Simulation summary

Crystal & System & Functional & Remark & min E$_{seg}$ vs. substitutional solute in bulk WSi$_{2}$ (E$_{seg}$ < 0: segregation favored) [eV] \\
\hline
Sb replacing Si at the (114)[1$\bar{1}$0] STGB in C11b WSi$_{2}$ & one solute atom per 0.82 nm² & RPBE & not checked against measurements & -0.94 \\